Simulation summary

| crystal | space group | functional | remark | formation energy from the elements [eV atom⁻¹] |
|---|---|---|---|---|
| In2Al2ZnCdO8 | Cm, monoclinic | LDA | doubtful: it includes the strain energy of another functional's geometry | -2.2 |
| Rh2Nb | Fd-3m, cubic | GGA-PBEsol | - | -0.2 |